4H-SiC (P63mc), F on C's site next to Ti on Si's site, 4H polytype, charge 0, spin 1/2, on the hexagonal site of Si and the quasi-cubic site of C, about Cs symmetry, nucleus: Si with 4 C at 1.86 to 1.91 Å, 3.09 Å from the atom with the most spin, mean of 2 alike / r2SCAN on HSE06 geometries (remark: the isotropic part lacks core polarization) / ²⁹Si isotropic hyperfine coupling constant: -9.94 MHz / A_dip(²⁹Si) (A∥ = A_iso + 2A_dip): 0.36 MHz
diamond cubic Si (Fd-3m), Sb on Si's site next to Te on Si's site, charge 0, spin 1/2, about C3v symmetry, nucleus: Si with 4 Si at 2.36 Å, 4.48 Å from the atom with the most spin, mean of 3 alike / HSE (remark: the cell is far too small for this state; the isotropic part lacks core polarization) / ²⁹Si isotropic hyperfine coupling constant: -15.0 MHz / A_dip(²⁹Si) (A∥ = A_iso + 2A_dip): -0.14 MHz
Si2N2O (Cmc21), Mn on Si's site, charge -2, spin 5/2, about C1 symmetry, nucleus: Si with 1 O at 1.64 Å and 3 N at 1.64 to 1.75 Å, 3.21 Å from the atom with the most spin / r2SCAN on HSE06 geometries (remark: the isotropic part lacks core polarization) / ²⁹Si isotropic hyperfine coupling constant: -4.05 MHz / A_dip(²⁹Si) (A∥ = A_iso + 2A_dip): -0.43 MHz
beta-Si3N4, magnesium-carbon pair (Mg_Si–C_N), charge 0, spin 1/2, on the N site with 3 Si at a mean 1.73 Å, about C1 symmetry, nucleus: Si with 4 N at 1.71 to 1.89 Å, 2.68 Å from the atom with the most spin / PBEsol on HSE06 geometries (remark: the isotropic part lacks core polarization) / ²⁹Si isotropic hyperfine coupling constant: -18.7 MHz / A_dip(²⁹Si) (A∥ = A_iso + 2A_dip): -2.13 MHz
zinc-blende Si0.5Ge0.5, nickel incorporated on the silicon sublattice, an ordered alloy, charge -2, spin 1, about C3v symmetry, nucleus: Si with 4 Ge at 2.40 to 2.41 Å, 3.87 Å from the atom with the most spin, mean of 6 alike / DD-PBE0 on HSE06 geometries (remark: the isotropic part lacks core polarization) / ²⁹Si isotropic hyperfine coupling constant: -15.0 MHz / A_dip(²⁹Si) (A∥ = A_iso + 2A_dip): -1.73 MHz
zircon (ZrSiO4), zirconium vacancy defect, charge -1, spin 1/2, about C1 symmetry, nucleus: Si with 4 O at 1.63 Å, 3.47 Å from the atom with the most spin / DD-PBE0 on HSE06 geometries (remark: this charge is never the stable one; the state is in doubt; the isotropic part lacks core polarization) / ²⁹Si isotropic hyperfine coupling constant: 1.01 MHz / A_dip(²⁹Si) (A∥ = A_iso + 2A_dip): -0.38 MHz
alpha-quartz SiO2 (P3221), Mg on Si's site next to interstitial Cu, charge +2, spin 3/2, about C1 symmetry, nucleus: Si with 4 O at 1.59 to 1.68 Å, 1.68 Å from the atom with the most spin / HSE (remark: the isotropic part lacks core polarization) / ²⁹Si isotropic hyperfine coupling constant: 11.2 MHz / A_dip(²⁹Si) (A∥ = A_iso + 2A_dip): 0.29 MHz
α-Al2O3 (No. 167), silicon-silicon pair (Si_Al–Si_Al), charge +1, spin 1/2, about C1 symmetry, nucleus: Si with 6 O at 1.70 to 1.89 Å, part of the defect, 3.77 Å from the atom with the most spin / DD-PBE0 on HSE06 geometries (remark: this charge is never the stable one; the isotropic part lacks core polarization) / ²⁹Si isotropic hyperfine coupling constant: -25.6 MHz / A_dip(²⁹Si) (A∥ = A_iso + 2A_dip): -1.18 MHz
HfSiO4 (I41/amd), Si on Hf's site next to a vacancy of Hf, charge -1, spin 1/2, about C1 symmetry, nucleus: Si with 4 O at 1.62 to 1.63 Å, 3.49 Å from the atom with the most spin / r2SCAN on HSE06 geometries (remark: the isotropic part lacks core polarization) / ²⁹Si isotropic hyperfine coupling constant: 1.14 MHz / A_dip(²⁹Si) (A∥ = A_iso + 2A_dip): -0.33 MHz